Simulation summary

Compound & Space group & System & Method & Theoretical band gap [eV] \\
\hline
tetragonal Sc$_{3}$Ru$_{2}$Si & P4/mmm & in the unit cell of Sc$_{3}$Ru$_{2}$Ga & r2SCAN+D3(BJ) & 0.0 \\
LiMgH3 & R3c & +1.5% shear strain between [11-20] and [1-100] & HSE06 & 5.1 \\